Computed values

## reaction Ru(acac)2(CO)2* → Ru(CH3C(O)CHC(CH2)O)(acac)(CO)2* + H* on Ru(0001) precovered with 12.6 Si per nm², 1.59 nm² cell, acac: acetylacetonate
rev-vdW-DF2 results
remark: this method missed its lab check on clean surfaces' barriers; the layer has a lower arrangement that the search missed; the barrier may be far too high, as the path may not begin at the reactant's lowest pose; the surface itself rearranges; the layer rearranges into a lower form than its reference; the search may have missed a lower arrangement of the layer; only an estimate, as no saddle converged; it binds differently on the clean surface
difference in gas-referenced transition-state energy between the covered and clean surfaces (covered − clean): 2.75 eV

## splitting of surface-bound N2H4 into 2 surface-bound NH2 fragments on the (110) face of molybdenum already carrying 1.7 (CH3)3CN per square nanometer, 1.75 nm² cell
rev-vdW-DF2 results
remark: this method missed its lab check on clean surfaces' barriers; the clean surface's cell may differ in width
difference in gas-referenced transition-state energy between the covered and clean surfaces (covered − clean): 0.04 eV

## reaction Rh(cod)(Cp)* → Rh(cyclo[CH2CH2CHCHCH2CHCHCH])(Cp)* + H* on Rh(111) precovered with 3.8 NH per nm², 1.57 nm² cell, cod: 1,5-cyclooctadiene
RPBE//rev-vdW-DF2 results
remark: it binds differently on the clean surface
difference in gas-referenced transition-state energy between the covered and clean surfaces (covered − clean): 0.34 eV